At the DFT (PBE) level, B2 LiTl shows a theoretical band gap of 0.00 eV.
According to HSE06 hybrid DFT, tetragonal magnesium indium sulfide (MgIn2S4) (I-4) has a theoretical band gap of 3.03 eV.